ωB97X-D3(BJ) predicts that gaseous NbF5(C2H4) (name: (ethylene)pentafluoroniobium) has an E_ZPE of 1.788 eV.

r²SCAN + T-matrix and Boltzmann transport gives S incorporated on the O sublattice in indium gallium zinc oxide (space group R3m, rhombohedral) (uncharged defect, oxygen position with 1 Ga and 3 Zn in the first shell, ordered lattice, mean over crystal directions) (remark: this method missed its lab check; the real, disordered material conducts heat much less well) a lattice thermal conductivity κL (300 K, 1e17 defects/cm³) of 24.8 W/mK, a lattice thermal conductivity at 300 K for a defect concentration of 1 × 10¹⁸ cm⁻³ of 24.7 W/mK, a κph (T = 300 K, n_def = 1 × 10¹⁹ cm⁻³) of 24.3 W/mK, a phonon thermal conductivity at 300 K and a defect density of 1 × 10²⁰ cm⁻³ of 21.7 W/mK and a lattice thermal conductivity (LTC) with 1 × 10^21 defects/cm^3 at T = 300 K of 15.4 W/mK.

r²SCAN gives In incorporated on the Y sublattice in YAG (YAG) (remark: this charge state isn't settled) a distance between In and its nearest neighbor O in the -2 charge state of 2.55 Å and an In dopant offset from the lattice site at q = -2 of 0.00 Å.

PBEsol gives polar orthorhombic (Pca21) HfO2 with Fe on 6.25% of the cation sites and compensating vacancies on 1.56% of the O sites (stress-free, one quasi-random Hf30Fe2O63 cell) (remark: not checked against measurements) a lattice parameter a of 5.220 Å, a unit-cell edge b of 5.010 Å and a lattice parameter c of 5.046 Å.